Crystal	Symmetry	System	Method	Remark	Result
ZrCdO3	Pnma	-	r2SCAN+D3(BJ)-ATM	-	calculated band gap 3.26 eV
YAcNa2Te3S	Pm	-	r²SCAN	-	mean electronic relative permittivity 5.680; long-wavelength refractive index (mean over directions) 2.383
WVS4	Amm2	-	r2SCAN+rVV10	doubtful: it includes the strain energy of another functional's geometry	energy of formation -1.03 eV per atom
BiSAt	P21/m	+3% uniaxial strain along [100]	rVV10	-	lowest optical phonon at the zone centre (negative if imaginary) 35.47 cm⁻¹